DFT results

* BPt$_{6}$SbSr$_{2}$ in R$\bar{3}$m, rhombohedral: r2SCAN 450 nm reflectance 51 %, 550 nm reflectance 59 %, 633 nm reflectance 61 %, 650 nm reflectance 62 %
* B$_{2}$CaLaNi$_{6}$Pd$_{2}$ in P6/mmm, hexagonal: r2SCAN 450 nm reflectance 55 %, 550 nm reflectance 57 %, 633 nm reflectance 53 %, 650 nm reflectance 52 %